Computed values

According to r2SCAN with a full core hole, an O atom (neighbours Ga at 1.88 Å (which has 4 O), In at 2.08 Å (5 O), Zn at 2.16 Å (4 O), In at 2.28 Å (6 O); 2.06 Å from the defect) at an O vacancy (charge +2; the missing O was bonded to 1 In, 1 Ga and 1 Zn; nearest metals Zn at 1.8 Å, Ga at 2.0 Å, In at 2.6 Å, In at 3.3 Å and In at 3.4 Å) in amorphous InGaZnO_x (In/Ga/Zn molar ratio 3/1/2) (remark: such values missed their lab check; a learned potential made the glass; the structure isn't a minimum in HSE06) has a chemical shift of the O K absorption edge onset vs. the same atom with the defect absent of -0.14 eV and a centre-of-gravity shift of the O K-edge absorption spectrum with respect to the same atom in the defect-free cell of -0.38 eV.
According to DFT-r2SCAN, an yttrium atom occupying a tin lattice site complexed with an yttrium atom occupying a tin lattice site in alpha-SnO (charge +2, atom: O with 2 Y at 2.12 to 2.19 Å, 1 Sn at 2.20 Å and 1 O at 2.70 Å, part of the defect) has a ground-state q_Bader(O) of -1.41 e and a change in O Bader charge relative to the perfect crystal of -0.09 e.
According to DFT-r2SCAN, Ag substituting for Cu at the Σ5 (310)[001] symmetric tilt grain boundary in θ-CuAl2 (segregant areal density 2.2 nm^-2) (remark: may include another fault beside the boundary) has a shortest Ag–Cu interatomic distance of 2.40 Å, a shortest Ag–Al interatomic distance of 2.63 Å, a Bader partial charge on the Ag solute of -1.91 e and a change in grain boundary normal expansion with respect to the clean boundary of 0.10 Å.
At the DD-PBE0 on HSE06 geometries level, a zinc atom occupying an indium lattice site complexed with a fluorine interstitial defect in bixbyite In2O3 (charge -1, spin 1/2, on the In site with 6 O at a mean 2.18 Å, about C1 symmetry, nucleus: In with 6 O at 2.11 to 2.24 Å, 3.53 Å from the atom with the most spin) (remark: the isotropic part lacks core polarization) shows a ¹¹⁵In isotropic hyperfine constant of -16.9 MHz and an axial hyperfine parameter b for indium-115 (with A∥ = a + 2b) of 0.40 MHz.